Simulation summary

| formula | symmetry | case | functional | remark | result |
|---|---|---|---|---|---|
| Fe4C | P-43m | on the lattice of Fe4N | AM05 | - | magnetic moment per atom 1.7 Bohr magnetons per atom |
| Re₂SeS₃ | - | 2D sheet | PBEsol | doubtful | WF 4.2 eV |
| beta-Ge3N4 | P63/m | +2% uniaxial strain along [0001] | PBE | - | hole effective mass (harmonic mean over directions) 1.533 mₑ; strain energy Es 5.291 meV atom⁻¹; σ_uniaxial (tensile > 0) 6.702 GPa |
| rhombohedral Au₄Zn | R-3m | ε_biax = +2.4% in the (0001) plane, all other strains zero | MACE-MPA-0 (machine-learned potential) | - | strain energy Es 13.72 meV atom⁻¹; ⟨σ∥⟩ (tension positive) 4.843 GPa |